Calculated properties

We ran r2SCAN on the lutetium cobalt ruthenium boride Lu2Co3Ru3B4 (space group No. 65) (remark: doubtful: the cell and its end members may not have kept one structure) and found that its energy of mixing from LuCo3B2 and LuRu3B2 in the P6/mmm structure is 29.01 meV/atom.